Computed values

[MGGAC] CsNaHgTe2(100) slab in I-4m2, 11.9 Å thick film: electron affinity = 3.4 eV
[DFT-r2SCAN] delafossite ScCuO2 in R-3m, Nb-for-Sc substitution, site fraction 1/7: lattice constant a = 3.225 Å, lattice constant c = 17.14 Å, mean distance from the doped site to its 6 nearest neighbours = 2.138 Å, change in volume per atom = 0.317 %
[DFT-r2SCAN] monocalcium silicate-walstromite, Sr-for-Ca substitution (site 1 of 3), site fraction 1/6: lattice constant a = 6.732 Å, lattice constant b = 6.781 Å, lattice constant c = 9.519 Å, mean distance from the doped site to its 6 nearest neighbours = 2.518 Å, change in volume per atom = 3.225 %
[DFT-PBEsol] dimagnesium tricarbide(010) slab in C2/m, 14.0 Å thick film: ionization potential = 4.3 eV